Task: estimate the PET-OMat-S (machine-learned potential) result for Ba3Sc2S6 in I4/mmm.
Answer: volume 28 Å³/atom

Q: What does r²SCAN+rVV10 give for tetragonal magnesium dicarbide in #136?
A: The volume is 13 Å³/atom.

Task: estimate the HSE06 result for rhombohedral LiTi$_{2}$C in #160.
Answer: volume 15 Å³/atom

Q: What does mBEEF give for GeNi3Si2 in P4mm?
A: The volume is 12 Å³/atom.